Simulation summary

r2SCAN gives InAl₅SbAs₅ (Pmm2) an E_form of -0.51 eV/atom. HSE06 predicts that Al₇P₂As₃Sb₂ (R3m) has a computed smallest valence-to-conduction band gap at the same k-point of 1.207 eV. PET-OMat-S (machine-learned potential) gives Cu4BeZnGe2Se6Te2 (Pm) (+1.6% biaxial strain in the (001) plane) a cell volume per atom of 23.5 Å^3/atom. HSE12 gives NiSe₂ (C2/m) (+1.2% biaxial strain in the (001) plane) a DOS near EF (about ±0.2 eV) of 0.371 states/eV per atom. MACE-MPA-0 (machine-learned potential) predicts that YGeTeO₆ (P312) has a G_Hill of 59.49 GPa, a Young's modulus (Voigt–Reuss–Hill average) of 154.8 GPa, an elastic modulus C11 of 227.2 GPa, an elastic modulus C12 of 110.4 GPa, an elastic modulus C13 of 87.90 GPa and an elastic modulus C33 of 165.5 GPa. r2SCAN predicts that Zr₂PtSiGe (I4/m) (on the lattice of Ti2PtSiGe) has a mean nearest-neighbour distance of 2.452 Å and a mean bond length between the Zr site and its 15 nearest neighbours of 2.960 Å. LDA gives BaZrHf₂O₇ (C2) (remark: doubtful) a me* of 0.89 m0. r2SCAN gives K₂TaNbO₆ (Cm) (+2% uniaxial strain along [001]) a distance from oxygen to the furthest atom in its first coordination sphere of 2.211 Å. PBEsol predicts that Nb₃Al (P4/mmm) has a DOS near EF (about ±0.2 eV) of 0.675 states/eV per atom. PBEsol gives Fe₃PtPd₂Ni₂ (Amm2) (+1% biaxial strain in the (010) plane) a magnetization M of 1.35 Bohr magnetons per atom. rVV10 predicts that C₆H₈FNS₂ (P4₁) has an elastic modulus C13 of 11.96 GPa, an elastic modulus C33 of 18.43 GPa, an elastic modulus C44 of 11.42 GPa and a Poisson's ratio from the Hill-averaged bulk and shear moduli of 0.296. PET-OMAD-S (machine-learned potential) gives La₄AgAuSi₄ (Cm) an E_form of -0.77 eV/atom.